- Mg2CdBN3 in P63/mmc: DFT-r2SCAN volume 14 Å^3/atom
- CuAuNi2 in Cmmm: DFT-r2SCAN density ρ 12.38 g/cm³, mean distance to the closest neighbouring atom 2.594 angstrom, a-axis length 5.187 angstrom, cell parameter along the b axis 7.207 angstrom, unit-cell edge length c 2.711 angstrom, average of the 12 shortest interatomic distances from the Cu site 2.618 angstrom
- PtHf2Se6 in R-3: HSE06+D3(BJ) (remark: doubtful) CBM effective mass 0.78 mₑ
- MoCu2Br6 in R-3, under biaxial strain of -2.4% in the (0001) plane: HSE06+D3(BJ) (remark: doubtful) computed band gap E_g 0.3 eV
- Bi2Mg2LiK in P4mm: LAK volume 33 Å^3/atom
- W4C3 in I4/mmm: DFT-r2SCAN density of electronic states g(E) within roughly 0.2 eV on either side of the Fermi level 0.369 states/eV per atom
- ScYLi2SeS3 in Pm: DFT-PBEsol volume 19 Å^3/atom
- Al2Te5 in I4/m: DFT-PBEsol E_form -0.3 eV atom⁻¹
- Sb2STeSe in P2/m: DFT (LDA) (remark: doubtful: the k-points may have missed a band edge, or a crossing of bands) computed minimum direct band gap 0.389 eV
- RbCd2BO3BrCl in R3: HISS computed band gap E_g 5.0 eV
- SrAg2Si2 in I4/mmm, on the lattice of SrAg2Zn2: DFT-HSE06 computed band gap E_g 0.0 eV
- Cs3FrBr4Cl4 in Amm2: PET-MAD-S 1.6 (machine-learned potential) bulk modulus 12 GPa
- Zn2HfMg in Fm-3m, at the lattice parameters of MgTiZn2: DFT-r2SCAN mean distance to the closest neighbouring atom 2.742 angstrom, average of the 8 shortest interatomic distances from the Hf site 2.742 angstrom
- Sr2SSe in P4/mmm: AFQMC cohesive energy E_c 4.636 eV atom⁻¹
- HfMg2O4 in C2/m, under biaxial strain of -0.75% in the (100) plane: DFT-PBEsol volume 13 Å^3/atom
- cubic perovskite SrSiO3, pressurized to 10 GPa: DFT-r2SCAN lowest zone-center optical phonon frequency (negative if imaginary) 275.1 cm⁻¹, mean electronic dielectric constant ε_∞ 3.643, n_∞ (orientational average) 1.909, birefringence (n_e − n_o) 0.000 [measured: SrSiO3 (monoclinic) at ambient pressure: refractive index = 1.637 (at 589 nm, larger of two listed indices)]